Crystal; Functional; Remark; hop frequency per pathway on the terrace at 25 °C [s⁻¹]; hop frequency per pathway on the terrace at 100 °C [s⁻¹]; hop frequency per pathway on the terrace at 250 °C [s⁻¹]; hop frequency per pathway on the terrace at 400 °C [s⁻¹]
a single Cu adatom at a close-packed step, with Ge in every second site of its edge, of Cu(100); transition-state theory on PBEsol with r2SCAN+rVV10's prefactor; "the same calculation in r2SCAN+rVV10 missed its lab check on barriers; the added element's arrangement is assumed"; 61; 8900; 2.6e+06; 6.2e+07